{"formula": "Si", "case": "H migration by the interstitial mechanism, diamond-cubic, charge -1", "xc": "DFT (r2SCAN)", "barrier to long-range migration in 3D [eV]": 0.41}
{"formula": "SmMgIn intermetallic", "sg": "P-62m, no. 189", "case": "interstitial In (In_i) diffusion, path: the easiest", "xc": "r2SCAN on a learned potential's paths", "migration energy [eV]": 0.60}
{"formula": "hafnium oxide (HfO2)", "case": "interstitial Au (Au_i) diffusion, monoclinic, triply positive", "xc": "RPA+ on r2SCAN's orbitals", "remark": "this method missed its lab check", "barrier to long-range migration in 3D [eV]": 4.02}
{"formula": "Ga2O3", "case": "Be migration by the interstitial mechanism, β-phase, charge +2", "xc": "hybrid DFT (HSE06)", "remark": "this method missed its lab check", "E_mig for diffusion along [0 1 0] [eV]": 0.85}